{"formula": "Lu₇Ru₂S₂", "sg": "No. 44", "xc": "DFT-r2SCAN", "bulk modulus [GPa]": 82}
{"formula": "RhIr₃", "sg": "No. 187", "xc": "DFT-r2SCAN", "bulk modulus [GPa]": 351}
{"formula": "(NH₃OH)₂C₄O₄N₁₀·H₂O", "sg": "No. 4", "xc": "r2SCAN+rVV10", "bulk modulus [GPa]": 27}
{"formula": "HfTi₂P", "sg": "No. 63", "xc": "DFT-r2SCAN", "bulk modulus [GPa]": 152}
{"formula": "Sr₃GaGe₃", "sg": "No. 12", "xc": "r2SCAN+rVV10", "bulk modulus [GPa]": 44}
{"formula": "ZrCoCd", "sg": "No. 63", "xc": "DFT-r2SCAN", "bulk modulus [GPa]": 97}
{"formula": "CaAu₃Sn₂", "sg": "No. 62", "xc": "DFT-r2SCAN", "bulk modulus [GPa]": 67}
{"formula": "YTc₄P₂", "sg": "No. 65", "xc": "DFT-r2SCAN", "bulk modulus [GPa]": 199}
{"formula": "PrNiSb", "sg": "No. 194", "xc": "DFT-r2SCAN", "bulk modulus [GPa]": 92}
{"formula": "HfBeB", "sg": "No. 194", "xc": "DFT-r2SCAN", "bulk modulus [GPa]": 188}
{"formula": "TiNb₇Ga₂₄", "sg": "No. 123", "xc": "DFT-r2SCAN", "bulk modulus [GPa]": 134}
{"formula": "TaFeSi", "sg": "No. 62", "xc": "DFT (LDA)", "bulk modulus [GPa]": 264}